{"formula": "a-HfO2 (6.7 OH/nm²)", "case": "full inhibitor layer of CF3C2H4SH (bound by CF3C2H4SH + OH* → C3H4SF3* + H2O), 1.19 nm² cell, 3.3 molecules per nm²", "xc": "r2SCAN+rVV10", "remark": "this method missed its lab check on layers' densities and losses; one patch of a glass that a learned potential made", "mean reaction energy per molecule [eV]": -0.15}